Relaxed structures from a DFT study of Al on Ga's site near the interface of pseudomorphic Al0.25Ga0.75N on GaN(0001)

They can include metastable forms and reference structures, such as a clean host or a free molecule. Learned potentials proposed many of the starting structures, and made any amorphous part.

A periodic cell (Al21Ga139N160, charge +2), relaxed in r2SCAN:
320
Lattice="12.7344 0 0 0 11.0283 0 0 0 25.7721" pbc="T T T"
N 0 1.84 0.712
N 3.184 1.838 0.668
N 6.367 1.839 0.714
N 9.552 1.837 0.669
N 1.59 4.593 0.715
N 4.776 4.594 0.714
N 7.957 4.594 0.713
N 11.145 4.594 0.714
N 0.001 7.353 0.669
N 3.184 7.355 0.714
N 6.367 7.352 0.668
N 9.551 7.354 0.713
N 1.593 10.108 0.712
N 4.773 10.109 0.714
N 7.961 10.108 0.713
N 11.142 10.109 0.714
Ga 1.599 0.922 1.335
Ga 4.771 0.922 1.338
Ga 7.966 0.922 1.335
Ga 11.141 0.922 1.338
Ga 0.002 3.674 1.349
Ga 3.185 3.668 1.338
Ga 6.369 3.676 1.347
Ga 9.553 3.67 1.335
Ga 1.589 6.435 1.335
Ga 4.782 6.436 1.335
Ga 7.956 6.436 1.335
Ga 11.15 6.436 1.335
Ga 0.003 9.185 1.337
Ga 3.184 9.191 1.349
Ga 6.369 9.184 1.335
Ga 9.553 9.19 1.346
N 1.592 0.921 3.289
N 4.769 0.922 3.297
N 7.959 0.921 3.293
N 11.142 0.922 3.297
N 3.181 3.671 3.297
N 6.365 3.677 3.3
N 9.549 3.675 3.293
N 12.733 3.673 3.304
N 1.588 6.434 3.293
N 4.774 6.434 3.293
N 7.955 6.435 3.293
N 11.144 6.435 3.293
N 0.001 9.191 3.297
N 3.179 9.193 3.304
N 6.365 9.188 3.292
N 9.549 9.191 3.3
Ga 0.001 1.835 3.941
Ga 3.176 1.836 3.944
Ga 6.362 1.837 3.932
Ga 9.548 1.839 3.935
Ga 1.589 4.596 3.932
Ga 4.77 4.595 3.932
Ga 7.956 4.596 3.931
Ga 11.139 4.595 3.932
Ga 3.179 7.353 3.932
Ga 6.363 7.352 3.934
Ga 9.547 7.351 3.931
Ga 12.732 7.354 3.935
Ga 1.587 10.115 3.941
Ga 4.772 10.11 3.932
Ga 7.954 10.11 3.931
Ga 11.14 10.11 3.932
N 0.039 1.816 5.901
N 3.144 1.816 5.903
N 6.362 1.837 5.886
N 9.555 1.838 5.887
N 1.591 4.597 5.885
N 4.769 4.591 5.886
N 7.959 4.594 5.885
N 11.146 4.593 5.886
N 0.002 7.359 5.887
N 3.18 7.358 5.885
N 6.365 7.351 5.887
N 9.552 7.351 5.885
N 4.775 10.11 5.885
N 7.958 10.109 5.885
N 11.142 10.11 5.885
N 1.592 10.155 5.901
Al 1.592 0.919 6.521
Ga 4.767 0.92 6.524
Ga 7.96 0.919 6.525
Ga 11.154 0.92 6.524
Ga 0.006 3.667 6.524
Ga 3.179 3.667 6.524
Ga 6.367 3.676 6.526
Ga 9.554 3.676 6.526
Ga 1.594 6.434 6.526
Ga 4.772 6.432 6.525
Ga 7.961 6.432 6.525
Ga 11.147 6.433 6.525
Ga 0.008 9.2 6.524
Ga 3.179 9.199 6.524
Ga 6.367 9.19 6.525
Ga 9.553 9.19 6.525
N 1.589 0.92 8.424
N 4.773 0.92 8.475
N 7.956 0.92 8.476
N 11.141 0.92 8.475
N 3.18 3.676 8.475
N 6.364 3.677 8.478
N 9.549 3.677 8.476
N 12.732 3.677 8.477
N 1.59 6.434 8.476
N 4.772 6.433 8.476
N 7.957 6.434 8.476
N 11.141 6.434 8.476
N 3.181 9.192 8.477
N 6.365 9.191 8.476
N 9.548 9.191 8.478
N 12.732 9.192 8.475
Ga 0.004 1.833 9.109
Ga 3.172 1.834 9.107
Ga 6.362 1.837 9.119
Ga 9.548 1.838 9.117
Ga 1.589 4.597 9.118
Ga 4.769 4.596 9.119
Ga 7.956 4.596 9.12
Ga 11.139 4.596 9.119
Ga 3.179 7.353 9.119
Ga 6.363 7.352 9.117
Ga 9.547 7.351 9.119
Ga 12.731 7.355 9.117
Ga 1.587 10.12 9.109
Ga 4.773 10.111 9.118
Ga 7.954 10.11 9.119
Ga 11.14 10.111 9.118
N 0.002 1.835 11.062
N 3.179 1.837 11.057
N 6.365 1.836 11.069
N 9.55 1.839 11.064
N 1.593 4.597 11.069
N 4.771 4.597 11.069
N 7.96 4.597 11.07
N 11.139 4.597 11.069
N -0.001 7.354 11.064
N 3.182 7.351 11.069
N 6.366 7.353 11.065
N 9.55 7.35 11.07
N 1.588 10.115 11.062
N 4.777 10.111 11.069
N 7.955 10.111 11.07
N 11.143 10.111 11.069
Ga 1.594 0.92 11.715
Ga 4.772 0.921 11.713
Ga 7.961 0.921 11.716
Ga 11.143 0.921 11.713
Ga 0.001 3.675 11.701
Ga 3.183 3.673 11.713
Ga 6.367 3.676 11.704
Ga 9.551 3.675 11.716
Ga 1.591 6.434 11.715
Ga 4.777 6.434 11.716
Ga 7.958 6.435 11.716
Ga 11.145 6.435 11.716
Ga 0.002 9.19 11.713
Ga 3.183 9.192 11.701
Ga 6.367 9.189 11.716
Ga 9.552 9.191 11.704
N 6.365 3.677 13.646
N 12.733 3.676 13.644
N 3.181 9.191 13.644
N 9.549 9.191 13.646
N 1.621 0.938 13.668
N 4.742 0.938 13.667
N 7.988 0.938 13.669
N 11.111 0.938 13.667
N 3.182 3.64 13.667
N 9.549 3.641 13.669
N 1.559 6.451 13.669
N 4.804 6.452 13.669
N 7.926 6.452 13.67
N 11.172 6.452 13.669
N -0.001 9.156 13.667
N 6.365 9.155 13.669
Al 3.181 1.839 14.278
Ga 6.364 1.839 14.291
Al 9.549 1.839 14.278
Ga 12.732 1.839 14.291
Ga 1.589 4.595 14.29
Ga 4.772 4.595 14.291
Ga 7.956 4.596 14.292
Ga 11.141 4.595 14.291
Ga 3.181 7.353 14.291
Al 6.365 7.353 14.278
Ga 9.548 7.353 14.292
Al 12.732 7.353 14.277
Ga 1.589 10.11 14.291
Ga 4.772 10.11 14.29
Ga 7.957 10.11 14.291
Ga 11.141 10.11 14.29
N 3.183 1.838 16.169
N 9.55 1.838 16.169
N -0.001 1.874 16.244
N 6.366 1.874 16.244
N 1.56 4.577 16.243
N 4.805 4.578 16.244
N 7.927 4.578 16.244
N 11.172 4.578 16.244
N -0.001 7.353 16.169
N 3.183 7.388 16.244
N 6.366 7.353 16.17
N 9.55 7.388 16.244
N 1.621 10.092 16.244
N 4.743 10.092 16.243
N 7.989 10.092 16.244
N 11.111 10.092 16.243
Al -0.001 3.676 16.846
Al 6.366 3.676 16.846
Al 3.183 9.19 16.846
Al 9.55 9.191 16.846
Ga 1.597 0.923 16.851
Ga 4.769 0.923 16.851
Ga 7.965 0.923 16.85
Ga 11.136 0.923 16.851
Ga 3.183 3.669 16.851
Ga 9.55 3.669 16.85
Ga 1.585 6.437 16.85
Ga 4.781 6.437 16.851
Ga 7.952 6.437 16.851
Ga 11.148 6.437 16.851
Ga -0.001 9.183 16.851
Ga 6.366 9.183 16.851
N 6.365 3.676 18.738
N 12.733 3.676 18.738
N 3.182 9.19 18.738
N 9.549 9.191 18.738
N 1.623 0.938 18.806
N 4.741 0.938 18.807
N 7.99 0.938 18.807
N 11.108 0.938 18.807
N 3.182 3.638 18.807
N 9.549 3.638 18.807
N 1.558 6.452 18.806
N 4.807 6.452 18.807
N 7.925 6.452 18.807
N 11.174 6.452 18.807
N 6.365 9.152 18.807
N 12.733 9.152 18.806
Al 3.182 1.838 19.409
Ga 6.365 1.844 19.41
Al 9.549 1.838 19.409
Ga 12.733 1.845 19.41
Ga 1.585 4.592 19.41
Ga 4.779 4.592 19.41
Ga 7.952 4.592 19.41
Ga 11.146 4.592 19.41
Ga 3.182 7.359 19.41
Al 6.365 7.352 19.409
Ga 9.549 7.359 19.41
Al 12.733 7.352 19.409
Ga 1.596 10.106 19.41
Ga 4.768 10.106 19.41
Ga 7.963 10.106 19.41
Ga 11.135 10.106 19.41
N 3.183 1.838 21.3
N 9.55 1.838 21.3
N 0 7.352 21.301
N 6.366 7.352 21.301
N -0.001 1.876 21.37
N 6.367 1.875 21.37
N 1.559 4.576 21.37
N 4.807 4.576 21.37
N 7.926 4.576 21.37
N 11.175 4.576 21.37
N 3.183 7.39 21.37
N 9.55 7.39 21.37
N 1.624 10.09 21.37
N 4.742 10.09 21.37
N 7.991 10.09 21.37
N 11.109 10.09 21.37
Ga 1.598 0.922 21.97
Ga 4.769 0.922 21.97
Ga 7.965 0.922 21.97
Ga 11.136 0.922 21.97
Al 0 3.676 21.971
Ga 3.184 3.669 21.97
Al 6.367 3.676 21.971
Ga 9.551 3.669 21.97
Ga 1.585 6.436 21.971
Ga 4.781 6.436 21.97
Ga 7.953 6.437 21.97
Ga 11.149 6.436 21.97
Ga 0 9.183 21.97
Al 3.184 9.19 21.971
Ga 6.367 9.183 21.97
Al 9.551 9.19 21.971
N 1.625 0.939 23.93
N 4.739 0.939 23.931
N 7.992 0.939 23.931
N 11.107 0.939 23.931
N 3.182 3.636 23.931
N 9.549 3.636 23.931
N 6.365 3.676 23.868
N 12.733 3.676 23.868
N 1.556 6.453 23.932
N 4.808 6.453 23.931
N 7.923 6.453 23.931
N 11.176 6.453 23.931
N 3.182 9.19 23.868
N 6.365 9.15 23.931
N 9.55 9.19 23.868
N 12.733 9.15 23.93
Al 3.182 1.838 24.537
Ga 6.364 1.841 24.528
Al 9.549 1.838 24.538
Ga 12.732 1.842 24.527
Ga 1.586 4.593 24.528
Ga 4.776 4.593 24.528
Ga 7.954 4.593 24.527
Ga 11.144 4.593 24.528
Ga 3.181 7.356 24.528
Al 6.365 7.352 24.537
Ga 9.549 7.356 24.527
Al 12.732 7.352 24.538
Ga 1.593 10.107 24.527
Ga 4.769 10.107 24.528
Ga 7.96 10.107 24.527
Ga 11.138 10.107 24.528

A periodic cell (Al21Ga139N160), relaxed in HSE06:
320
Lattice="12.7344 0 0 0 11.0283 0 0 0 25.7721" pbc="T T T"
N -0.001 1.84 0.712
N 3.183 1.838 0.668
N 6.365 1.84 0.714
N 9.55 1.838 0.67
N 1.589 4.593 0.715
N 4.775 4.594 0.714
N 7.956 4.594 0.713
N 11.144 4.594 0.714
N -0.001 7.353 0.67
N 3.182 7.355 0.714
N 6.366 7.352 0.669
N 9.55 7.354 0.713
N 1.593 10.108 0.712
N 4.772 10.109 0.715
N 7.96 10.108 0.713
N 11.14 10.109 0.715
Ga 1.595 0.922 1.336
Ga 4.768 0.923 1.339
Ga 7.963 0.922 1.337
Ga 11.138 0.923 1.339
Ga 3.182 3.669 1.339
Ga 6.366 3.676 1.35
Ga 9.55 3.671 1.337
Ga 1.586 6.436 1.337
Ga 4.779 6.436 1.337
Ga 7.953 6.436 1.336
Ga 11.147 6.436 1.337
Ga 0 9.186 1.339
Ga 6.366 9.185 1.337
Ga 9.55 9.19 1.349
Ga -0.001 3.675 1.352
Ga 3.181 9.191 1.352
N 1.592 0.92 3.29
N 4.769 0.922 3.298
N 7.96 0.921 3.295
N 11.143 0.922 3.298
N -0.001 3.673 3.306
N 3.182 3.671 3.298
N 6.366 3.676 3.302
N 9.55 3.674 3.294
N 1.589 6.434 3.294
N 4.775 6.434 3.295
N 7.956 6.434 3.294
N 11.144 6.434 3.295
N 0.002 9.19 3.298
N 3.179 9.193 3.306
N 6.366 9.188 3.294
N 9.55 9.19 3.302
Ga 0.004 1.834 3.94
Ga 3.178 1.835 3.943
Ga 6.365 1.837 3.932
Ga 9.551 1.838 3.935
Ga 1.592 4.596 3.932
Ga 4.772 4.595 3.932
Ga 7.959 4.596 3.931
Ga 11.142 4.595 3.932
Ga 0 7.354 3.935
Ga 3.182 7.353 3.931
Ga 6.366 7.352 3.934
Ga 9.55 7.351 3.931
Ga 1.59 10.116 3.94
Ga 4.775 10.11 3.932
Ga 7.957 10.11 3.931
Ga 11.142 10.11 3.932
N 0.038 1.815 5.904
N 3.143 1.816 5.905
N 6.361 1.837 5.888
N 9.555 1.837 5.89
N 1.591 4.597 5.887
N 4.769 4.591 5.888
N 7.958 4.594 5.887
N 11.147 4.591 5.888
N 9.551 7.35 5.887
N 0.002 7.359 5.89
N 3.179 7.359 5.888
N 6.365 7.35 5.889
N 4.775 10.11 5.887
N 7.958 10.109 5.887
N 11.142 10.11 5.887
N 1.591 10.155 5.904
Al 1.59 0.919 6.519
Ga 4.764 0.919 6.522
Ga 7.957 0.919 6.523
Ga 11.152 0.919 6.522
Ga 0.005 3.667 6.522
Ga 3.177 3.668 6.523
Ga 6.364 3.676 6.524
Ga 9.551 3.676 6.524
Ga 1.591 6.434 6.524
Ga 4.77 6.433 6.523
Ga 7.958 6.432 6.523
Ga 11.145 6.433 6.523
Ga 0.004 9.2 6.523
Ga 3.177 9.2 6.522
Ga 6.365 9.19 6.523
Ga 9.55 9.19 6.523
N 1.59 0.919 8.426
N 4.774 0.919 8.478
N 7.957 0.919 8.478
N 11.142 0.919 8.478
N -0.001 3.676 8.48
N 3.182 3.676 8.478
N 6.366 3.676 8.481
N 9.55 3.677 8.479
N 1.591 6.434 8.479
N 4.773 6.433 8.479
N 7.958 6.433 8.479
N 11.142 6.433 8.479
N -0.001 9.191 8.478
N 3.182 9.191 8.48
N 6.366 9.19 8.479
N 9.549 9.19 8.481
Ga 0.005 1.833 9.104
Ga 3.176 1.834 9.102
Ga 6.365 1.837 9.115
Ga 9.55 1.838 9.112
Ga 1.592 4.597 9.114
Ga 4.772 4.595 9.115
Ga 7.959 4.596 9.116
Ga 11.141 4.595 9.115
Ga -0.001 7.354 9.113
Ga 3.182 7.352 9.115
Ga 6.366 7.352 9.113
Ga 9.55 7.35 9.115
Ga 1.59 10.118 9.104
Ga 4.776 10.11 9.114
Ga 7.957 10.11 9.115
Ga 11.142 10.11 9.114
N 0.002 1.834 11.064
N 3.18 1.836 11.059
N 6.366 1.836 11.072
N 9.55 1.838 11.067
N 1.593 4.597 11.071
N 4.772 4.596 11.072
N 7.96 4.596 11.073
N 11.14 4.596 11.072
N 9.55 7.349 11.072
N -0.001 7.353 11.067
N 3.182 7.35 11.072
N 6.366 7.352 11.067
N 1.588 10.114 11.064
N 4.777 10.111 11.071
N 7.956 10.111 11.072
N 11.144 10.111 11.071
Ga 1.593 0.92 11.709
Ga 4.771 0.921 11.707
Ga 7.96 0.92 11.71
Ga 11.141 0.921 11.707
Ga -0.001 3.675 11.695
Ga 3.182 3.672 11.707
Ga 6.366 3.676 11.699
Ga 9.55 3.674 11.71
Ga 1.589 6.435 11.71
Ga 4.776 6.434 11.71
Ga 7.956 6.434 11.71
Ga 11.144 6.434 11.71
Ga 0 9.19 11.707
Ga 3.181 9.192 11.695
Ga 6.366 9.188 11.71
Ga 9.55 9.19 11.699
N -0.001 3.675 13.645
N 6.366 3.676 13.647
N 3.181 9.191 13.645
N 9.55 9.19 13.647
N 1.621 0.937 13.67
N 4.743 0.937 13.669
N 7.988 0.937 13.671
N 11.112 0.937 13.669
N 3.182 3.641 13.669
N 9.55 3.642 13.671
N 1.561 6.45 13.671
N 4.804 6.451 13.671
N 7.928 6.451 13.671
N 11.172 6.451 13.671
N 0 9.156 13.669
N 6.366 9.156 13.671
Ga -0.001 1.84 14.287
Al 3.182 1.838 14.273
Ga 6.366 1.84 14.287
Al 9.55 1.838 14.273
Ga 1.589 4.594 14.286
Ga 4.775 4.594 14.287
Ga 7.956 4.594 14.288
Ga 11.143 4.594 14.287
Al -0.001 7.353 14.273
Ga 3.182 7.355 14.287
Al 6.366 7.352 14.274
Ga 9.55 7.354 14.288
Ga 1.592 10.109 14.287
Ga 4.772 10.109 14.286
Ga 7.959 10.108 14.287
Ga 11.14 10.109 14.286
N 3.183 1.838 16.169
N 9.55 1.838 16.169
N -0.001 1.873 16.244
N 6.366 1.873 16.244
N 1.56 4.577 16.243
N 4.804 4.578 16.244
N 7.928 4.578 16.245
N 11.172 4.578 16.244
N -0.001 7.353 16.169
N 3.183 7.388 16.244
N 6.366 7.352 16.169
N 9.55 7.387 16.245
N 1.621 10.092 16.244
N 4.744 10.092 16.244
N 7.988 10.092 16.244
N 11.111 10.092 16.244
Ga 1.598 0.923 16.848
Ga 4.767 0.923 16.848
Ga 7.965 0.923 16.848
Ga 11.134 0.923 16.848
Al -0.001 3.676 16.844
Ga 3.182 3.668 16.848
Al 6.366 3.676 16.844
Ga 9.55 3.668 16.848
Ga 1.583 6.437 16.847
Ga 4.781 6.438 16.848
Ga 7.951 6.437 16.848
Ga 11.149 6.438 16.848
Ga -0.001 9.182 16.848
Al 3.182 9.19 16.844
Ga 6.366 9.182 16.848
Al 9.55 9.191 16.844
N -0.001 3.676 18.736
N 6.366 3.676 18.737
N 3.182 9.19 18.736
N 9.55 9.19 18.737
N 1.623 0.938 18.805
N 4.742 0.938 18.805
N 7.99 0.938 18.805
N 11.109 0.938 18.805
N 3.182 3.639 18.805
N 9.55 3.639 18.805
N 1.558 6.452 18.805
N 4.807 6.452 18.805
N 7.925 6.452 18.806
N 11.174 6.452 18.805
N -0.001 9.153 18.805
N 6.366 9.153 18.805
Ga -0.001 1.846 19.41
Al 3.183 1.838 19.409
Ga 6.366 1.846 19.41
Al 9.55 1.838 19.409
Ga 1.584 4.591 19.41
Ga 4.781 4.591 19.41
Ga 7.951 4.591 19.41
Ga 11.148 4.591 19.41
Al -0.001 7.352 19.409
Ga 3.182 7.36 19.41
Al 6.366 7.352 19.409
Ga 9.55 7.36 19.41
Ga 1.597 10.105 19.41
Ga 4.768 10.105 19.41
Ga 7.965 10.106 19.41
Ga 11.135 10.105 19.41
N 3.183 1.838 21.299
N 9.55 1.838 21.299
N -0.001 7.352 21.299
N 6.366 7.352 21.299
N -0.001 1.875 21.368
N 6.366 1.875 21.368
N 1.558 4.577 21.368
N 4.806 4.577 21.368
N 7.926 4.576 21.369
N 11.174 4.577 21.368
N 3.183 7.39 21.368
N 9.55 7.39 21.369
N 1.623 10.091 21.368
N 4.742 10.091 21.368
N 7.99 10.091 21.369
N 11.109 10.091 21.368
Ga 1.598 0.924 21.972
Ga 4.767 0.923 21.972
Ga 7.965 0.924 21.972
Ga 11.134 0.923 21.972
Al -0.001 3.676 21.973
Ga 3.182 3.668 21.972
Al 6.366 3.676 21.973
Ga 9.55 3.667 21.972
Ga 1.583 6.438 21.973
Ga 4.782 6.438 21.972
Ga 7.95 6.438 21.972
Ga 11.149 6.438 21.972
Ga -0.001 9.182 21.972
Al 3.182 9.19 21.973
Ga 6.366 9.182 21.972
Al 9.55 9.19 21.973
N 1.625 0.939 23.929
N 4.74 0.939 23.929
N 7.992 0.939 23.93
N 11.107 0.939 23.929
N 3.182 3.637 23.929
N 9.55 3.637 23.93
N -0.001 3.676 23.867
N 6.366 3.676 23.867
N 1.556 6.453 23.93
N 4.808 6.453 23.93
N 7.924 6.453 23.929
N 11.176 6.453 23.93
N 3.183 9.19 23.867
N 6.366 9.151 23.93
N 9.55 9.191 23.867
N 12.733 9.151 23.929
Ga -0.001 1.843 24.531
Al 3.183 1.838 24.541
Ga 6.366 1.843 24.532
Al 9.55 1.838 24.541
Ga 1.586 4.592 24.533
Ga 4.778 4.593 24.532
Ga 7.954 4.593 24.532
Ga 11.146 4.593 24.532
Al -0.001 7.353 24.541
Ga 3.183 7.358 24.532
Al 6.366 7.352 24.541
Ga 9.55 7.357 24.532
Ga 1.595 10.107 24.531
Ga 4.769 10.107 24.533
Ga 7.962 10.107 24.532
Ga 11.137 10.107 24.533

A periodic cell (Al21Ga139N160, charge -1, net moment 1 μB), relaxed in HSE06:
320
Lattice="12.7344 0 0 0 11.0283 0 0 0 25.7721" pbc="T T T"
N -0.001 1.84 0.71
N 3.183 1.838 0.665
N 6.365 1.839 0.712
N 9.55 1.837 0.667
N 1.589 4.593 0.713
N 4.775 4.593 0.712
N 7.956 4.593 0.711
N 11.144 4.593 0.712
N -0.001 7.353 0.667
N 3.182 7.355 0.712
N 6.366 7.351 0.666
N 9.55 7.354 0.711
N 1.593 10.108 0.71
N 4.771 10.108 0.713
N 7.96 10.108 0.711
N 11.14 10.108 0.713
Ga 1.596 0.921 1.336
Ga 4.768 0.922 1.339
Ga 7.963 0.921 1.337
Ga 11.138 0.922 1.339
Ga 3.182 3.668 1.339
Ga 9.55 3.67 1.337
Ga 1.586 6.435 1.337
Ga 4.779 6.435 1.337
Ga 7.953 6.435 1.336
Ga 11.147 6.435 1.337
Ga 0 9.185 1.339
Ga 6.366 9.184 1.337
Ga 9.55 9.19 1.35
Ga -0.001 3.674 1.353
Ga 6.366 3.676 1.35
Ga 3.181 9.191 1.352
N 1.593 0.92 3.289
N 4.77 0.921 3.297
N 7.96 0.92 3.293
N 11.143 0.921 3.297
N 0 3.672 3.305
N 3.182 3.67 3.296
N 6.366 3.676 3.301
N 9.55 3.674 3.292
N 1.589 6.434 3.292
N 4.775 6.434 3.293
N 7.956 6.434 3.292
N 11.145 6.434 3.293
N 0.002 9.19 3.296
N 3.18 9.192 3.304
N 6.366 9.187 3.292
N 9.55 9.19 3.3
Ga 0.004 1.834 3.941
Ga 3.178 1.835 3.945
Ga 6.365 1.837 3.933
Ga 9.551 1.838 3.936
Ga 1.592 4.596 3.932
Ga 4.773 4.594 3.932
Ga 7.959 4.595 3.932
Ga 11.142 4.594 3.932
Ga 0 7.353 3.936
Ga 3.182 7.352 3.932
Ga 6.366 7.351 3.935
Ga 9.55 7.35 3.932
Ga 1.59 10.115 3.941
Ga 4.775 10.109 3.932
Ga 7.957 10.109 3.932
Ga 11.143 10.109 3.932
N 0.038 1.814 5.904
N 3.143 1.815 5.905
N 6.36 1.836 5.888
N 9.555 1.837 5.89
N 1.591 4.596 5.887
N 4.768 4.591 5.888
N 7.958 4.593 5.887
N 11.146 4.591 5.888
N 6.364 7.35 5.889
N 9.551 7.349 5.887
N 0.002 7.359 5.889
N 3.179 7.358 5.888
N 4.774 10.109 5.887
N 7.957 10.108 5.887
N 11.142 10.109 5.887
N 1.59 10.155 5.903
Al 1.59 0.918 6.52
Ga 4.764 0.918 6.524
Ga 7.957 0.918 6.524
Ga 11.152 0.918 6.524
Ga 0.005 3.667 6.524
Ga 3.176 3.667 6.524
Ga 6.364 3.676 6.525
Ga 9.551 3.676 6.525
Ga 1.591 6.434 6.525
Ga 4.77 6.433 6.525
Ga 7.958 6.431 6.525
Ga 11.145 6.433 6.525
Ga 0.004 9.2 6.524
Ga 3.177 9.2 6.524
Ga 6.365 9.19 6.525
Ga 9.55 9.189 6.525
N 1.591 0.918 8.426
N 4.774 0.918 8.48
N 7.958 0.919 8.48
N 11.142 0.918 8.48
N 0 3.675 8.482
N 3.182 3.676 8.48
N 6.366 3.676 8.483
N 9.55 3.676 8.48
N 1.591 6.433 8.48
N 4.773 6.432 8.48
N 7.958 6.432 8.48
N 11.143 6.432 8.48
N -0.001 9.191 8.48
N 3.183 9.191 8.482
N 6.367 9.189 8.48
N 9.55 9.189 8.482
Ga 0.006 1.832 9.105
Ga 3.176 1.833 9.103
Ga 6.365 1.836 9.117
Ga 9.551 1.837 9.114
Ga 1.592 4.596 9.116
Ga 4.772 4.595 9.117
Ga 7.959 4.595 9.117
Ga 11.142 4.595 9.117
Ga 9.55 7.35 9.117
Ga 0 7.353 9.114
Ga 3.182 7.352 9.117
Ga 6.366 7.351 9.114
Ga 1.59 10.117 9.106
Ga 4.776 10.109 9.116
Ga 7.957 10.109 9.117
Ga 11.142 10.109 9.116
N 0.002 1.833 11.067
N 3.179 1.836 11.061
N 6.365 1.835 11.075
N 9.55 1.838 11.07
N 1.593 4.596 11.075
N 4.771 4.596 11.075
N 7.96 4.596 11.076
N 11.139 4.596 11.075
N 3.182 7.35 11.075
N 9.55 7.349 11.076
N -0.001 7.352 11.07
N 6.365 7.351 11.07
N 1.588 10.114 11.067
N 4.777 10.11 11.075
N 7.955 10.11 11.075
N 11.143 10.11 11.075
Ga 1.592 0.92 11.711
Ga 4.77 0.92 11.708
Ga 7.96 0.92 11.711
Ga 11.141 0.92 11.708
Ga -0.001 3.674 11.697
Ga 3.182 3.671 11.708
Ga 6.365 3.676 11.7
Ga 9.55 3.673 11.712
Ga 1.588 6.434 11.711
Ga 4.775 6.434 11.712
Ga 7.955 6.434 11.712
Ga 11.144 6.434 11.711
Ga 0 9.189 11.708
Ga 3.181 9.191 11.697
Ga 6.366 9.187 11.712
Ga 9.55 9.19 11.7
N -0.001 3.674 13.648
N 3.182 9.19 13.648
N 1.621 0.936 13.674
N 4.743 0.936 13.673
N 7.988 0.936 13.675
N 11.112 0.936 13.673
N 3.183 3.639 13.672
N 9.55 3.641 13.675
N 6.366 3.676 13.651
N 1.561 6.45 13.674
N 4.804 6.45 13.675
N 7.928 6.45 13.675
N 11.172 6.45 13.675
N 0 9.155 13.673
N 6.366 9.155 13.675
N 9.55 9.19 13.651
Ga -0.001 1.839 14.288
Al 3.182 1.837 14.274
Ga 6.366 1.839 14.288
Al 9.55 1.837 14.274
Ga 1.589 4.593 14.287
Ga 4.776 4.593 14.288
Ga 7.956 4.593 14.289
Ga 11.144 4.593 14.288
Al -0.001 7.352 14.274
Ga 3.182 7.354 14.288
Al 6.366 7.351 14.275
Ga 9.55 7.353 14.289
Ga 1.593 10.108 14.288
Ga 4.772 10.108 14.287
Ga 7.96 10.108 14.289
Ga 11.14 10.108 14.287
N 3.182 1.837 16.171
N 9.55 1.837 16.171
N -0.001 1.873 16.247
N 6.366 1.872 16.247
N 1.56 4.577 16.246
N 4.804 4.577 16.247
N 7.927 4.577 16.248
N 11.172 4.577 16.247
N -0.001 7.352 16.171
N 3.182 7.387 16.247
N 6.366 7.352 16.172
N 9.55 7.387 16.247
N 1.621 10.091 16.247
N 4.743 10.091 16.246
N 7.988 10.091 16.247
N 11.111 10.091 16.247
Ga 1.598 0.923 16.848
Ga 4.767 0.922 16.848
Ga 7.965 0.923 16.848
Ga 11.134 0.922 16.848
Al -0.001 3.675 16.844
Ga 3.182 3.667 16.848
Al 6.366 3.675 16.844
Ga 9.55 3.667 16.848
Ga 1.583 6.437 16.847
Ga 4.781 6.437 16.848
Ga 7.95 6.437 16.848
Ga 11.149 6.437 16.848
Al 3.182 9.19 16.844
Ga 6.366 9.181 16.848
Al 9.55 9.19 16.844
Ga 12.733 9.181 16.848
N -0.001 3.675 18.737
N 6.366 3.675 18.737
N 3.182 9.19 18.737
N 9.55 9.19 18.737
N 1.623 0.937 18.807
N 4.742 0.937 18.807
N 7.99 0.937 18.806
N 11.109 0.937 18.807
N 3.182 3.638 18.806
N 9.55 3.638 18.807
N 1.558 6.451 18.806
N 4.807 6.451 18.806
N 7.925 6.451 18.807
N 11.174 6.451 18.806
N -0.001 9.152 18.807
N 6.366 9.152 18.807
Ga -0.001 1.845 19.409
Al 3.183 1.837 19.409
Ga 6.366 1.845 19.409
Al 9.55 1.837 19.408
Ga 1.584 4.59 19.409
Ga 4.781 4.59 19.409
Ga 7.951 4.59 19.409
Ga 11.148 4.59 19.409
Al -0.001 7.351 19.408
Ga 3.183 7.359 19.409
Al 6.366 7.352 19.408
Ga 9.55 7.359 19.409
Ga 1.597 10.105 19.409
Ga 4.768 10.105 19.409
Ga 7.965 10.105 19.409
Ga 11.135 10.105 19.409
N 3.183 1.837 21.298
N 9.55 1.837 21.298
N -0.001 7.351 21.298
N 6.366 7.352 21.298
N -0.001 1.875 21.368
N 6.366 1.875 21.368
N 1.558 4.576 21.368
N 4.807 4.576 21.368
N 7.925 4.575 21.368
N 11.174 4.576 21.368
N 3.182 7.389 21.368
N 9.55 7.389 21.368
N 1.623 10.09 21.368
N 4.742 10.09 21.368
N 7.99 10.09 21.368
N 11.109 10.09 21.368
Ga 1.598 0.923 21.971
Ga 4.767 0.923 21.971
Ga 7.965 0.923 21.972
Ga 11.134 0.923 21.971
Al -0.001 3.675 21.972
Ga 3.182 3.667 21.971
Al 6.366 3.675 21.973
Ga 9.55 3.667 21.971
Ga 1.583 6.437 21.972
Ga 4.782 6.437 21.971
Ga 7.95 6.437 21.971
Ga 11.149 6.437 21.972
Ga -0.001 9.181 21.971
Al 3.182 9.19 21.972
Ga 6.366 9.181 21.972
Al 9.55 9.19 21.973
N 1.625 0.938 23.927
N 4.74 0.938 23.928
N 7.992 0.939 23.928
N 11.107 0.938 23.928
N 3.182 3.636 23.928
N 9.55 3.636 23.928
N -0.001 3.676 23.865
N 6.366 3.675 23.865
N 1.556 6.452 23.928
N 4.809 6.452 23.928
N 7.923 6.452 23.927
N 11.176 6.452 23.928
N -0.001 9.15 23.928
N 6.366 9.15 23.928
N 3.183 9.19 23.865
N 9.55 9.19 23.865
Ga -0.001 1.843 24.531
Al 3.183 1.837 24.54
Ga 6.366 1.842 24.532
Al 9.55 1.837 24.541
Ga 1.586 4.591 24.532
Ga 4.778 4.592 24.532
Ga 7.953 4.592 24.531
Ga 11.146 4.592 24.532
Al -0.001 7.352 24.541
Ga 3.183 7.357 24.532
Al 6.366 7.351 24.54
Ga 9.55 7.357 24.531
Ga 1.595 10.106 24.531
Ga 4.769 10.106 24.532
Ga 7.962 10.106 24.531
Ga 11.137 10.106 24.532
